Calculated properties

B_Si–H complex near the Si(001)/Si4O5N2 interface, 1.1 Å on the silicon side of interface no. 1 / HISS (remark: one site in one model; includes a wider rearrangement of the stack; not checked against measurements) / energy gain on capture of a free H atom (positive if bound) without change of the charge state +1 0.44 eV
hafnium (P6_3/mmc), Cl trapped at a vacancy, vacancy creation plus Cl insertion from a Cl2 gas reservoir, Cl–Hf coordination number 5 / RPBE on rescaled r²SCAN geometries (remark: not checked against measurements) / solution energy E_sol excluding zero-point energy 1.04 eV / ZPE-corrected solution energy (ZPE from r2SCAN) 1.08 eV
(0001)-oriented β-Si3N4 with 6.0 NH2 and 6.0 NH surface species per nm², band of the C-O stretch of CO bonded to Ru (the higher in wavenumber of 2 such; one mode per cell) at the reacting site after the step Ru(dmbd)(CO)3 → Ru(dmbd)(CO)2* + CO (dmbd = 2,3-dimethylbutadiene), simulation cell of 1.5 nm² / GGA-PBEsol (remark: the product may have lower forms) / mean length of the bonds involved in the stretch 1.169 angstrom
anation of [Ag(H2O)5]⁺ by Br⁻ to form [AgBr(H2O)2] + 3 H2O in aqueous medium / r²SCAN-D4/SMD//B3LYP-D4 with no outer waters (remark: the same calculation in ωB97M-V/SMD missed its lab check; the method's mean absolute error on like measurements is 10.1 log units; a structure keeps a stray imaginary mode) / log K for binding at 25 °C 13.6
Ge-Ge bond cleavage in GeH2(GeH3)-GeH3 (a cluster model of germanium) by OH⁻ in aqueous solution, adduct-free direct pathway, 1 M etchant, 2 added explicit waters / ωB97M-V/SMD//B3LYP-D4 (remark: this method missed its lab check) / Gibbs free energy of association of the separated reactants into the reactant complex at 25 °C 27.7 kJ/mol / Gibbs free energy of the intermediate (bond cleaved, new group on the central atom) relative to the separated reactants at 25 °C 68.0 kJ/mol / ΔG(separated reactants → TS2) at 25 °C (H transfer) 96.9 kJ/mol / ΔG_PC relative to isolated reactants (T = 25 °C) 38.4 kJ/mol
P21/c monoclinic phase of Hf0.25Zr0.75O2 with Y dopants at 12.5% of cation sites and charge-neutralizing O vacancies at 3.12% of sites, stress-free, Zr21Hf7Y4O62 SQS supercell, one configuration / r2SCAN meta-GGA (remark: not checked against measurements; a more distorted form of the stress-free polar phase is lower) / E − E_Pca2_1 -47.4 meV per formula unit
SiO2 (amorphous, surface OH: 4.1 nm⁻²), band of the Si-O stretch of O bonded to Ru and Si (the lower in wavenumber of 2 such; one mode per cell) at the reacting site after the step O-H* + O-Ru(EtCp)* → (O)2Ru* + EtCpH (earlier: Ru(EtCp)(dmpd) binds at O-H and loses dmpd as Hdmpd; dmpd = 2,4-dimethylpentadienyl), simulation cell of 1.5 nm² / rev-vdW-DF2 (remark: not checked against measurements; one small patch, and a learned potential made the glass; the product may have lower forms) / integrated IR absorption intensity per cell, polarised along the surface normal 17 km/mol
aminated monoclinic HfO2(001), with 3.8 bridging NH2 and 3.8 bridging OH per nm², recoil ejection of Hf from the surface, kick along the outward normal to the Hf atom, which has 5 Hf-O and 1 Hf-N bonds to the surface and lies 2.15 Å below the highest atom, 1.06 nm² cell at 0 K, one trajectory after a recoil of 12.29 eV, the departing fragment being the kicked atoms with any ligands that hung on them, less any that have broken away / r²SCAN molecular dynamics (remark: may be off, as the trajectory didn't conserve energy well) / force pulling the departing fragment back at t = 206.8 fs -1.30 eV/Å / force pulling the departing fragment back at t = 260.8 fs -1.53 eV/Å / force pulling the departing fragment back at t = 325.3 fs -0.11 eV/Å / force pulling the departing fragment back at t = 394.3 fs -1.96 eV/Å / force pulling the departing fragment back at t = 454.3 fs 0.03 eV/Å / force pulling the departing fragment back at t = 515.8 fs 1.89 eV/Å